{"formula": "TeO2(101) (paratellurite type)/Ni(111) interface", "xc": "r²SCAN+rVV10", "interlayer distance at the interface [angstrom]": 1.55}
{"formula": "Zr3Ir contact to SiGe(110)", "xc": "r²SCAN", "interfacial energy σ [J/m2]": -0.47}
{"formula": "Au(111) on KCl(001) (rock salt structure)", "xc": "r²SCAN+rVV10", "remark": "this method failed a lab check: a work of adhesion's change between two substrates", "work of interfacial separation per unit area [J/m2]": 0.39, "work of adhesion (capped at twice the metal surface energy) [J/m2]": 0.39, "contact angle [degrees]": 133}
{"formula": "La2SiO5(010) [P21/c]/HfN(100) [Fm-3m]", "xc": "r²SCAN+rVV10", "remark": "carriers leaked into the film; an idealized interface; this method failed its lab check", "frozen-ion inverse interfacial capacitance [m²/F]": -2.5, "additional equivalent oxide thickness (EOT) with clamped ions [angstrom]": -0.9}
{"formula": "ZrO2 covered by crystalline Ta3Ni, with 4.5 O/nm² at the interface", "xc": "r²SCAN", "remark": "a learned potential made the glass; this method failed its lab check", "EWF [eV]": 3.848}
{"formula": "single-layer SnS2 contacted by As(0001)", "xc": "r²SCAN+rVV10 with HSE06 band edges", "remark": "this method failed a lab check: a barrier's change between two contacts, against spectra", "Schottky barrier height for electrons [eV]": 0.194, "Schottky barrier height for holes [eV]": 2.27}
{"formula": "P-6m2 LiPd(10-10) on Cm AlGa3N4(010) [wurtzite (11-20)]", "xc": "r²SCAN+rVV10", "minimum interfacial distance [angstrom]": 1.99, "interfacial dipole energy [eV]": 0.11}
{"formula": "AgAlSe2(101) [I-42d] on a CuInSe2(101) [I-42d] substrate", "xc": "r²SCAN+rVV10 with HSE06 band edges", "remark": "not checked against measurements", "valence band lineup (AgAlSe2 measured from CuInSe2) [eV]": -0.76, "conduction band lineup (AgAlSe2 measured from CuInSe2) [eV]": 0.82}
{"formula": "TiAl(101) on HfC(110) (rock salt structure)", "xc": "r²SCAN+rVV10", "interlayer distance at the interface [angstrom]": 2.00}
{"formula": "RhSi(100) [P213]/YN(100) [Fm-3m] interface", "xc": "r²SCAN+rVV10 with HSE06 band edges", "remark": "this method failed a lab check: a barrier's change between two metals on one substrate", "Schottky barrier height for electrons [eV]": -0.21, "Schottky barrier height for holes [eV]": 1.27}
{"formula": "PtCoO2(0001) [R-3m]/Sc2S3(001) [Fddd]", "xc": "r²SCAN+rVV10", "remark": "this method failed a lab check: work of separation", "interface separation energy [J/m2]": 2.61}
{"formula": "P63/mmc Ho(10-10) on I4/mmm Ba2HfS4(001)", "xc": "r²SCAN+rVV10", "remark": "this method failed a lab check: work of separation", "interface separation energy [J/m2]": 1.17}